compound  space group  case  functional  remark  result
Y2SnS4  C2/m  -  r2SCAN and r2SCAN+rVV10  -  highest polar longitudinal frequency 341 cm-1
SrV4O9  No. 85  oxygen 1s core state  r2SCAN+U  -  binding energy from the valence band top 529.71 eV
half-Heusler ZrNiSn  No. 216  -  r2SCAN+SOC  The undoped crystal's own electrons and holes change the coefficient by 10 μV/K or more up to 10¹⁸ per cm³ at 600 K and up to 10²⁰ at 900 K, and the second set's often at heavier doping and lower temperature too. Those values, of which some even have their sign reversed, hang on the gap, and on giving electrons and holes the same relaxation time. HSE06 gives these bands a gap of 0.58 eV  undoped Seebeck coefficient with scattering by density of states (300 K) -603 μV/K; undoped Seebeck coefficient with scattering by density of states (600 K) -324 μV/K; undoped Seebeck coefficient with scattering by density of states (900 K) -245 μV/K
InBF4  Pmn21  holes  r2SCAN+SOC  -  Seebeck coefficient at 600 K (doping 1e+18 per cm³) 810 μV/K; Seebeck coefficient at 600 K (doping 1e+19 per cm³) 612 μV/K; Seebeck coefficient at 600 K (doping 1e+20 per cm³) 414 μV/K; Seebeck coefficient at 600 K (doping 1e+21 per cm³) 217 μV/K
Ba2NF  No. 166  hole transport  r2SCAN+SOC  The undoped crystal's own electrons and holes change the coefficient by 10 μV/K or more up to 10¹⁹ per cm³ at 900 K, and the second set's often at heavier doping and lower temperature too. Those values, of which some even have their sign reversed, hang on the gap, and on giving electrons and holes the same relaxation time. r2SCAN usually makes a gap too narrow. HSE06 gives these bands a gap of 1.89 eV  Seebeck coefficient at 900 K (doping 1e+18 per cm³) -261 μV/K; Seebeck coefficient at 900 K (doping 1e+19 per cm³) 641 μV/K; Seebeck coefficient at 900 K (doping 1e+20 per cm³) 490 μV/K; Seebeck coefficient at 900 K (doping 1e+21 per cm³) 292 μV/K
Cd2SnGeAs4  I-4  electrons  r2SCAN+SOC  The undoped crystal's own electrons and holes change the coefficient by 10 μV/K or more up to 10¹⁸ per cm³ at 600 K and up to 10¹⁸ at 900 K, and the second set's often at heavier doping and lower temperature too. Those values hang on the gap, and on giving electrons and holes the same relaxation time. r2SCAN usually makes a gap too narrow. HSE06 gives these bands a gap of 0.39 eV  Seebeck coefficient at 300 K (doping 1e+18 per cm³) -66 μV/K; Seebeck coefficient at 300 K (doping 1e+19 per cm³) -34 μV/K
Ca2Cr2O5  Ima2  at 600 K  r2SCAN+U  -  lattice thermal conductivity (a) 2.3 W/(m K); lattice thermal conductivity (b) 2.3 W/(m K); lattice thermal conductivity (c) 2.1 W/(m K)
Sc2TeS2  Immm  -  HSE06  -  electronic permittivity 7.83; refractive index 2.80; birefringence 0.410; reflectance below the gap 0.224; electronic polarisability 20.6 Å³ per formula unit